Calculated properties

Crystal	Case	Theory	Remark	Gallium-69 contact hyperfine constant [MHz]	b(⁶⁹Ga) (axial hf term, A∥ = a + 2b) [MHz]
alpha-gallium(III) nitride	substitutional Al impurity at the Ga site neighboring a substitutional Mn impurity at the Ga site (Al_Ga–Mn_Ga), charge +1, spin 3/2, about C1 symmetry, nucleus: Ga with 4 N at 1.93 to 2.00 Å, 3.21 Å from the atom with the most spin	DD-PBE0 on HSE06 geometries	the isotropic part lacks core polarization	22.1	1.60